Simulation summary

wurtzite GaN (P6₃mc, no. 186), complex formed by Ga-site Mn and N-site S, charge 0, spin 5/2, about Cs symmetry, nucleus: Ga with 4 N at 1.91 to 1.97 Å, 3.3 Å from the atom with the most spin
functional: DD-PBE0 on HSE06 geometries
C_Q(⁶⁹Ga): -12.8 MHz
Voronoi spin population of the atom: 0.009 electrons